r²SCAN predicts that a pair of substitutional silver (replacing copper) and interstitial nitrogen atoms in Cu (space group Fm-3m) (cell with 108 lattice sites, defect–defect distance 2.20 Å, 4 bridging host atoms, N 5-fold coordinated to Cu) has a change in the relaxation volume on pairing of 0.6 Å³, a largest displacement of a host atom of 0.28 Å, a Bader charge of Ag of -0.02 e, a shortest Ag-Cu distance of 2.53 Å, a displacement of Ag off the lattice site of 0.19 Å and a Bader charge of N of -1.17 e.